{"formula": "zircon-type HfO4Si", "case": "complex of a Ti dopant on a Hf site and a B dopant on a Si site, charge -1, atom: O with 1 B at 1.52 Å, 1 Ti at 2.00 Å and 1 Hf at 2.15 Å, 1.5 Å from the defect", "xc": "HSE06 ΔSCF on r²SCAN geometries", "remark": "such values missed their lab check", "O 1s XPS chemical shift relative to the defect-free host [eV]": -0.82}
{"formula": "Si2W", "sg": "I4/mmm", "case": "Re solute, chemical-potential range limited by precipitation of the pure elements or by vacancies forming spontaneously, without other compounds as competing phases", "xc": "PBEsol on r²SCAN geometries", "remark": "the same calculation in r2SCAN missed its lab check; may not be converged with the cell's size; this route is in doubt", "equilibrium activation energy Q for diffusion via W vacancies in the W-rich limit, measured from its lowest-energy site [eV]": 9.96, "equilibrium activation energy for diffusion by the W vacancy mechanism, relative to its most stable site (Si-rich limit) [eV]": 8.62}
{"formula": "reaction Ni(tmeda)Cl2* → Ni(CH3N(CH2)CH2CH2N(CH3)CH3)Cl2* + H* on Ni/Si-terminated NiSi(111) precovered with 7.8 Ni per nm²", "case": "1.54 nm² cell, tmeda: tetramethylethylenediamine", "xc": "optB88-vdW//rev-vdW-DF2", "remark": "the same calculation in rev-vdW-DF2 missed its lab check on clean surfaces' barriers; an adsorbed state may be short-lived; it may split as it lands", "reaction barrier measured from the adsorbed reactant [eV]": 1.15}
{"formula": "perovskite BaZrO3 with 2 substitutional Nb_Zr and 1 V_Ba in 8 formula units", "case": "most stable configuration found, fully relaxed (zero stress), space group R-3m, a ≤ b ≤ c in pseudocubic setting, single domain, clamped, 0 K", "xc": "PBEsol", "remark": "not checked against measurements", "secant permittivity along c between ±1 MV/cm": 88.4, "induced polarization along c at 1 MV/cm [μC cm⁻²]": 7.74, "charged energy density for a c-axis field of 1 MV/cm [J/cm³]": 3.64}
{"formula": "baddeleyite (O2Zr)", "case": "complex of a Sr dopant on a Zr site and a N dopant on an O site, charge +2, spin 1/2, on the O site with 3 Zr at a mean 2.09 Å, about C1 symmetry, nucleus: Sr with 7 O at 2.28 to 3.05 Å, part of the defect, 3.39 Å from the atom with the most spin", "xc": "DD-PBE0 on HSE06 geometries", "CQ(⁸⁷Sr) [MHz]": 131, "spin density integrated over the atom's Voronoi cell [electrons]": 0.001}
{"formula": "a-In–Ga–Zn–O with cation ratio In:Ga:Zn = 1:1:2", "case": "Zn atom (bonded to 4 O at 1.82 to 2.08 Å), quenched sample no. 8, free of defects", "xc": "LAK on r²SCAN geometries", "remark": "such values missed their lab check; a learned potential made the glass", "electric quadrupole interaction constant C_Q(⁶⁷Zn) [MHz]": -24.9}
{"formula": "an O vacancy in amorphous In-Ga-Mg oxide (In:Ga:Mg = 1:1:1)", "case": "Fermi level at the conduction band minimum, against ½O2", "xc": "r²SCAN", "remark": "a learned potential made the glass; not checked against measurements", "site-to-site standard deviation of the formation energy in charge state +2 [eV]": 0.57}
{"formula": "reaction Ru(C6H6)(tmm)* → Ru(CH2C(CH)CH2)(C6H6)* + H* on Ru(0001) precovered with 10.1 O per nm²", "case": "1.59 nm² cell, tmm: trimethylenemethane", "xc": "RPBE//rev-vdW-DF2", "remark": "the reactant is unbound in this method, so this means little", "reaction barrier measured from the adsorbed reactant [eV]": 1.28}
{"formula": "a-In–Ga–Zn–O with cation ratio In:Ga:Zn = 2:1:1", "case": "O atom (of a hydroxyl; neighbours Ga at 1.91 Å (which has 5 O), Zn at 2.15 Å (4 O); H at 0.977 Å; 0.98 Å from the defect) at interstitial H (charge -1; as a hydroxyl; nearest metals Ga at 2.4 Å, In at 2.5 Å, Ga at 2.7 Å, Zn at 2.7 Å and In at 2.7 Å)", "xc": "LAK on r²SCAN geometries", "remark": "such values missed their lab check; a learned potential made the glass; metals trap two of the electrons, and in HSE06 such forms are almost never as stable as charge +1; includes a lasting rearrangement of the glass", "¹⁷O quadrupolar coupling constant C_Q [MHz]": -5.72, "EFG asymmetry parameter η": 0.62}
{"formula": "w-AlN", "case": "complex of a vacant N site and a Hf dopant on an Al site, N↑ − N↓ equivalent to 2 μB at q = 0 and 1 μB at q = -1", "xc": "HSE06", "ΔQ (0/-1) [amu^½ Å]": 1.26, "maximum displacement of any atom between the q = 0 and q = -1 geometries [Å]": 0.10}
{"formula": "wurtzite GaN", "sg": "P63mc", "case": "Sr on Ga's site, charge 0, spin 1/2, about Cs symmetry, nucleus: N with 3 Ga at 1.96 to 1.98 Å and 1 Sr at 2.32 Å, with the most spin", "xc": "HSE06", "smallest-magnitude principal value of the ¹⁴N hyperfine tensor [MHz]": -6.38, "¹⁴N A-tensor eigenvalue of intermediate magnitude [MHz]": -6.42, "¹⁴N HFC tensor principal value of greatest magnitude [MHz]": 105, "core contribution to A_iso(¹⁴N) [MHz]": -38.0}
{"formula": "β-Si3N4(0001) (6.0 OH/nm², 6.0 NH/nm²)", "case": "C atom (bonded to 3 H and Ga; one of 3 alike) of intact adsorbed GaMe3, adsorption density 0.67 nm⁻²", "xc": "r²SCAN on r²SCAN+rVV10 geometries", "remark": "the surface is metastable, as it has a lower form", "net Bader charge of the carbon atom in the ground state [e]": -0.41, "Bader charge on core-ionised C, counting the hole's positive charge [e]": -1.21, "adsorbate's uptake of Bader electrons in response to core ionisation (overstates the charge transfer)": 0.07, "range of initial-state C 1s core-level shifts among like atoms (max − min) [eV]": 0.44}